We ran WC on BaMnO3 (P63mc) (biaxially strained by +1.5% in the (0001) plane, cell otherwise fixed) and found that its net magnetic moment μ is 0.60 μB/atom.
We ran WC on CoNiCu (Fmm2) and found that its net magnetic moment μ is 0.73 μB/atom.
We ran GGA-PBE on V2Cd10Al3 (Pnnm) and found that its net magnetic moment μ is 0.33 μB/atom.
We ran GGA-PBE on Co2Cu3 (R-3m) (biaxially strained by +1% in the (0001) plane, cell otherwise fixed) and found that its net magnetic moment μ is 0.64 μB/atom.
When V3PtZn8 (P4/mmm) is calculated with r²SCAN (remark: not the ground state), the net magnetic moment μ is 0.37 μB/atom.
We ran GGA-PBEsol on Fe2CoPtNi4 (Pmmm) (+0.75% shear, axes [100] and [010]) and found that its net magnetic moment μ is 1.28 μB/atom.
We ran PBE+D3(BJ) on WVS2Se2 (P3m1) (cell parameters taken from WMoS2Se2) and found that its net magnetic moment μ is 0.13 μB/atom.
When Mg2NiGaO5 (Ima2) is calculated with PBE+U, the net magnetic moment μ is 0.11 μB/atom.
When MnFeTe2 (P-3m1) (-0.5% isotropic strain within the (0001) plane) is calculated with r2SCAN+rVV10, the net magnetic moment μ is 1.26 μB/atom.
When TiAu (Pm-3m) (cell parameters taken from TiPd) is calculated with GGA-PBE, the net magnetic moment μ is 0.36 μB/atom.
When FeF2 (P42/mnm) (+2% uniaxial strain parallel to [110]) is calculated with DFT-LDA (remark: not the ground state), the net magnetic moment μ is 1.33 μB/atom. In experiments on FeF2 (amorphous), the saturation moment per atom is 1.3 μB (film, approximate; saturated at high field, below 21 K, magnetization).
When NiAs-type CrTe (P63/mmc) is calculated with GGA-PBE, the net magnetic moment μ is 1.92 μB/atom. In experiments on it, the saturation moment per atom is 1.2 μB (hexagonal pyrrhotite structure, 0 K).
We ran r²SCAN on a nanosheet of ordered VSe1.5Te0.5 (under an in-plane biaxial strain of -2.4%) and found that its net magnetic moment μ is 0.33 μB/atom.
We ran HSE on ordered MnS0.5Se0.5 (P4mm) (+1.5% isotropic strain within the (001) plane) and found that its net magnetic moment μ is 0.00 μB/atom.
When MnZnSb2O7 (C2) (-0.8% uniaxial strain parallel to [010]) is calculated with GGA-PBE, the net magnetic moment μ is 0.45 μB/atom.
We ran GGA-PBE on α-FeSO4 (Cmcm) (spins alternating (110) planes) and found that its net magnetic moment μ is 0.00 μB/atom.